Computed values

LiNi<sub>6</sub>O<sub>7</sub> (R-3) by r2SCAN+U (remark: the magnetic order is undecided) → net magnetic moment 0.21 μB/atom
AgCa<sub>3</sub>HgN<sub>3</sub> (I4mm) by r2SCAN+rVV10 → net magnetic moment 0.00 μB/atom
Ga<sub>5</sub>KTe<sub>8</sub> (P2) by r²SCAN → net magnetic moment 0.00 μB/atom
OSiTm (R-3m) by r²SCAN (remark: 4f moments left out) → net magnetic moment 0.00 μB/atom
Sc3O2S2 (C2/m) by r²SCAN → net magnetic moment 0.00 μB/atom
Li2CuO3 (C2/m) by r²SCAN → net magnetic moment 0.00 μB/atom
Mo8Si15 (C2/m) by r²SCAN → net magnetic moment 0.00 μB/atom
Hf<sub>3</sub>N<sub>4</sub>Ti (I4/mmm) by GGA-PBEsol → net magnetic moment 0.00 μB/atom
Al<sub>2</sub>FeO<sub>12</sub>V<sub>3</sub> (C2/m) by r2SCAN+U → net magnetic moment 0.00 μB/atom
anatase titanium(IV) oxide (I4<sub>1</sub>/amd) by r2SCANh → net magnetic moment 0.00 μB/atom
PbS<sub>5</sub>Sn<sub>2</sub> (Cmcm) by r2SCAN+rVV10 → net magnetic moment 0.00 μB/atom
NiCo2HoB2 (Cmmm) by r²SCAN (remark: 4f moments left out) → net magnetic moment 0.00 μB/atom
Sr6PbFe4O10Br4Cl2 (Pmm2) by r2SCAN+U → net magnetic moment 0.00 μB/atom
As<sub>7</sub>Dy<sub>2</sub>Fe<sub>12</sub> (P-6) by r²SCAN (remark: 4f moments left out; the magnetic order is undecided) → net magnetic moment 0.00 μB/atom
Cs<sub>2</sub>PtC<sub>18</sub>H<sub>18</sub>Br<sub>6</sub> (P-3m1) by r2SCAN+rVV10 → net magnetic moment 0.00 μB/atom
CoAsTe (P213) by r2SCAN+rVV10 → net magnetic moment 0.00 μB/atom